[r2SCAN] amorphous InGaZnO4, O atom (bonded to 1 In, 1 Ga and 1 Zn; 3.15 Å from the defect) at an O vacancy (charge +2; the missing O was bonded to 2 Ga and 1 Zn; nearest metals Ga at 2.3 Å, Zn at 2.4 Å, Ga at 2.4 Å, Ga at 3.1 Å and In at 3.5 Å) (remark: not checked against measurements; a learned potential made the glass; without the cell's charged background, about 0.2 eV higher per unit of positive charge; with the core hole its sign may differ): initial-state O 1s binding-energy shift (relative to its element's mean in the defect-free film) = -0.39 eV, initial-state O 1s binding-energy shift (relative to the same atom without the defect) = -0.10 eV